DFT results

formula  space group  case  theory  remark  isotropic component of the aluminum-27 hyperfine interaction [MHz]  b(²⁷Al) = (A∥ − A_iso)/2 [MHz]
alpha-Al2O3  R-3c  Nb on Al's site, charge +1, spin 1/2, about C1 symmetry, nucleus: Al with 6 O at 1.84 to 1.98 Å, 3.29 Å from the atom with the most spin  DFT-HSE06  the isotropic part lacks core polarization  20.2  1.36
aluminum nitride  -  Pt_Al, charge +2, spin 1/2, about Cs symmetry, nucleus: Al with 4 N at 1.85 to 1.94 Å, 2.97 Å from the atom with the most spin, mean of 2 alike  DFT-HSE06  the isotropic part lacks core polarization  -5.07  0.41